Within DFT (PBEsol), wurtzite BeO (P63mc) is found to have a lowest principal piezoelectric d coefficient (E ∥ polar axis) of -0.6 pC/N, a max. thickness-shear k² of 0.5 %, a maximum e31,f of 0.30 C m⁻² and a highest thin-film figure of merit for energy harvesting (e31,f²/ε) of 1.3 GPa.
Within r²SCAN+rVV10, orthorhombic GeTe is found to have a ρ of 6.22 g/cc, an E_compound − E_competing phases of 46 meV atom⁻¹ and an energy of cohesion of 3.31 eV atom⁻¹. Measurements on GeTe (R3m) find a cohesive energy of 589 kJ/mol (heats of formation). Measurements on GeTe (rhombohedral, R3m) find a density of 6.19 g/cm³.
Within r²SCAN+U with independent particles and r²SCAN+U's gap, at long wavelengths, MoNbO4 (P-421m) is found to have a long-wavelength birefringence in the independent-particle approximation of 0.146 and a zero-frequency IPA refractive index n(0) of 2.58.
Within HSE06+D3, GeInSe (R-3m) is found to have a heat of formation of -0.39 eV atom⁻¹.
Within r²SCAN+rVV10, CuIn2K2Pr3S6Se (P3m1) is found to have a volume of 26.9 Å³ per atom.
Tl2VO3 (Pm) (temperature: 300) was studied in Boltzmann equation in PET-OMat, on a structure that the potential relaxed and DFT didn't, where its MLIP-BTE average phonon linewidth normalized by frequency at 300 K equals 7.80 %, its coherence fraction κ_C/κ_L at 300 K (MLIP, BTE) equals 26.65 %, its four-phonon scattering fraction for heat-carrying phonons at 300 K (BTE, MLIP) equals 16.8 % and its thermal-conductivity-weighted median phonon mean free path at 300 K from the BTE with a machine-learning interatomic potential equals 6.7 nm.
Within DFT (r2SCAN), S3Sc2 (C2/m) is found to have an incompressibility of 61 GPa.
Within DFT (r2SCAN), F3Mg2NbO2 (Imm2) is found to have a κ_L along the highest-κ direction at 300 K (r2SCAN, BTE) of 23.31 W/(m K).
Within DFT (r2SCAN), InPTe3Zn3 (R3m) is found to have a heat of formation of -0.51 eV atom⁻¹.
Within DFT (r2SCAN), wolframite-type MgO4W (P2/c) is found to have a shear modulus μ of 67 GPa and a Young's modulus of 175 GPa.
Within r²SCAN+rVV10, AlMg2N4Sb (I-4) (temperature: 300) is found to have a κ_L along the highest-κ direction at 300 K (r2SCAN, BTE) of 55.35 W/(m K), an isotopically pure average lattice thermal conductivity at 300 K (r2SCAN, BTE) of 56.89 W/(m K), a fractional four-phonon contribution to the inverse lifetime of heat-carrying phonons at 300 K from Boltzmann transport theory at the r2SCAN level of 1.9 %, a phonon MFP at 50% of cumulative κ_L at 300 K from the Boltzmann transport equation with r2SCAN of 203.7 nm, an a-axis lattice thermal conductivity at 300 K (r2SCAN, phonon BTE) of 53.54 W/(m K) and a BTE-calculated b-direction phonon thermal conductivity κ_ph at 300 K in r2SCAN of 53.54 W/(m K).
Within DFT (r2SCAN), B4Dy12Pb3Sn (Im-3m) (remark: 4f moments left out) is found to have a magnetization M of 0.00 μB/atom.
Within DFT (r2SCAN), 4Hb-S2Ta is found to have an intermediate principal plasma energy normalized to the largest of 1, a solar-weighted absorptance of a planar surface of 63 %, a daylight transmittance at a film thickness of 10 nm of 63 %, a plasmonic quality factor −ε_1/ε_2 at 633 nm of 0.00, a reflectivity at 633 nm of 28 % and a reflectance contrast between polarisations at 633 nm of 8 points.
Within r²SCAN+U, Cs3NiO3 (P21/c) (remark: the magnetic order is undecided) is found to have a largest atomic magnetic moment of 1.84 μB, a saturation magnetization of 0.00 T and an energetic preference for ferromagnetism over the lowest-lying alternative ordering of 0.0 meV per magnetic atom.
AlNSc2 (P63/mmc) (spin-orbit: if heavy) was studied in DFT (r2SCAN), where its phonon contribution to the resistivity at T = 300 K along the best-conducting axis equals 26.65 uOhm cm, its electrical resistivity anisotropy ratio (max/min) equals 3.80, its ρ_ph(77 K) from Ziman's formula (r2SCAN, with any SOC correction) equals 5.51 uOhm cm, its temperature coefficient of the phonon-limited resistivity at 300 K (r2SCAN, with any spin-orbit correction) equals 0.375 % per K, its electron transport relaxation time τ_tr at 300 K (Drude model, r2SCAN, incl. any SOC correction) equals 7.8 fs and its plasma frequency ω_p (r²SCAN, with any spin-orbit correction) equals 4.22 eV.
Within DFT (r2SCAN), BeGeRu (P4/nmm) is found to have a ρ of 8.14 g/cc, an energy of cohesion of 4.82 eV atom⁻¹ and a DOS at E_F of 0.075 per eV per atom.
Within DFT (r2SCAN), GeS3Sc4 (I4/mmm) is found to have a volume of 18.5 Å³ per atom.
Hf2LiS4 (Fd-3m) was studied in DFT (r2SCAN), where its ρ equals 5.65 g/cc, its E_compound − E_competing phases equals -2 meV atom⁻¹, its energy of cohesion equals 5.50 eV atom⁻¹ and its DOS at E_F equals 0.49 per eV per atom.
Within DFT (r2SCAN), B16Dy3Ni4Zr (I-4m2) is found to have a volume of 9.8 Å³ per atom.
CuNi4SbSc2Sn4Ti3 (Imm2) was studied in hybrid DFT (HSE06), where its calculated bandgap energy equals 0.35 eV.
Within Boltzmann equation in the hybrid HSE06, CuMgO2 (Cmme) is found to have a coherence (tunnelling) conductivity normalised to total κ_L at 300 K (HSE06 + BTE) of 2.36 % and a mean fractional phonon linewidth ⟨Γ/ω⟩ at T = 300 K from HSE06 of 1.5 %.
Within DFT (r2SCAN), Fe9Sb8V7(110) surface (F-43m) is found to have a surface energy σ of 1.41 J/m2.
Within HSE06+D3, BaBiIO2 (Pnma) is found to have a heat of formation of -1.95 eV atom⁻¹.
La2NiO4 (P42/ncm) was studied in r²SCAN+U, where its ρ equals 6.95 g/cc and its E_compound − E_competing phases equals 10 meV atom⁻¹. Experimentally, La2NiO4 (Fmmm) has a density of 7.02 g/cm³ (powder, 298 K, from literature cell parameters, X-ray density).
C2NZr3 (P-3m1) (spin-orbit: if heavy) was studied in DFT (r2SCAN), where its minimum over directions of the phonon-limited resistivity ρ at 300 K (r2SCAN, with SOC correction if any) equals 10.50 uOhm cm, its ρ_max/ρ_min over directions (r2SCAN, SOC-corrected where applicable) equals 1.72, its ρ_ph(77 K) from Ziman's formula (r2SCAN, with any SOC correction) equals 0.70 uOhm cm, its temperature coefficient of the phonon-limited resistivity at 300 K (r2SCAN, with any spin-orbit correction) equals 0.496 % per K, its electron transport relaxation time τ_tr at 300 K (Drude model, r2SCAN, incl. any SOC correction) equals 15.1 fs and its plasma frequency ω_p (r²SCAN, with any spin-orbit correction) equals 5.16 eV.
Within DFT (PBEsol), Nb2ReB2 (P4/mbm) is found to have a logarithmic average phonon frequency ω_log of 28.1 meV, a clean-limit London penetration depth of 51 nm, a clean-limit coherence length of 834 nm and a λ⟨ω²⟩ of 566 meV².
Within DFT (r2SCAN), Al2As4GaLiSn (P3m1) is found to have a magnetization M of 0.00 μB/atom.
Within DFT (r2SCAN), anduoite (As2Ru) is found to have an incompressibility of 163 GPa.
Within r²SCAN+rVV10, InTe (Pm-3m) is found to have a heat of formation of -0.12 eV atom⁻¹. In the lab, InTe (I4/mcm) shows a formation enthalpy of -17.2 kcal/mol (298 K).
ordered Mg0.5Zn0.5Sb2 (F222) was studied in r²SCAN+rVV10, where its heat of formation equals -0.11 eV atom⁻¹.
S6Sb4Se (P2) was studied in r²SCAN+rVV10, where its heat of formation equals -0.22 eV atom⁻¹.
BiCs3Te3(001) surface (C2/c) was studied in r²SCAN+rVV10, where its ionisation energy equals 3.71 eV.